Calculated properties

formula  space group  functional  remark  result
Zn2CoO4  P4122  r²SCAN+U and HSE06  signs depend on the cell's orientation  d14 coefficient 0.3 pC/N
YCa₂SbO₆  Pc  r2SCAN  signs depend on the cell's orientation  d31 coefficient -5.0 pC/N; d32 coefficient -3.1 pC/N; d33 coefficient 4.2 pC/N; d35 coefficient -14.8 pC/N